Calculated properties

r2SCAN gives Hf₂IrGe₂ [C2/m] a density of electronic states at ε_F of 0.44 per eV per atom.
r2SCAN+rVV10 gives In₃AsSe₆ [P1̄] an average atomic basin volume of indium from Bader analysis of 18.6 Å3, an average atomic basin volume of arsenic from Bader analysis of 18.8 Å3 and an average atomic basin volume of selenium from Bader analysis of 32.9 Å3.
r2SCAN+rVV10 gives Na₂MnZr₂Te₆ [C2/m] a VB1–VB2 splitting in the spin channel of the VBM of 0.00 eV.
r2SCAN gives Pt5Au3 [Pmmm] a formation energy per atom of 0.06 eV atom⁻¹.
r2SCAN predicts that KNaY₂F₈ [Pmmm] has a hole effective mass along the c axis of 2.2 m_0 and a hole mass along the a-axis of 2.2 m_0.
r2SCAN gives Ca₆Ge₂NF [Fm3̄m] a V/N of 21.7 Å^3/atom.
r2SCAN predicts that CaCu3Ga2 [P6/mmm] has an imaginary part of the interband dielectric function at 0.5 eV of 75, an imaginary part of the interband dielectric function at 0.75 eV of 51, an imaginary part of the interband dielectric function at 1 eV of 39, an imaginary part of the interband dielectric function at 1.25 eV of 18, an imaginary part of the interband dielectric function at 1.5 eV of 12 and an imaginary part of the interband dielectric function at 2 eV of 13.
r2SCAN gives Zr₂Ti₃In₃ [Immm] a Drude plasma frequency of 2.25 eV, a root-mean-square Fermi velocity of 2.61 ×10⁵ m/s, an interconnect figure of merit ρλ of 27.3 ×10⁻¹⁶ Ω m², a lowest plasma frequency ω_p of 1.84 eV, an ω_p,max of 2.88 eV and a resistivity–mean free path product along the best axis of 17.9 ×10⁻¹⁶ Ω m².
r2SCAN predicts that CaPt5 [P6/mmm] has a formation energy per atom of -0.59 eV atom⁻¹.
r2SCAN predicts that Mg8PdAu2 [Immm] has an absorption cross section per particle volume (C_abs/V) for a small sphere immersed in water, 400 to 700 nm of 17 μm²/μm³ and an absorption cross section per particle volume (C_abs/V) for a small sphere immersed in water, 700 to 1350 nm of 3.7 μm²/μm³.
r2SCAN+SOC predicts that K₃SrCd₂Cl₉ [P3̄m1] has a magnitude of the valence-band spin splitting of 0.00 meV, a linear-in-k valence-band spin-splitting parameter of 0.00 eV Å, a conduction-band spin splitting Δ_c of 0.00 meV and a conduction-band spin-splitting constant α of 0.00 eV Å.
r2SCAN predicts that ScMgPtIn [F4̄3m] has a calculated E_g (with SOC) of 0.00 eV.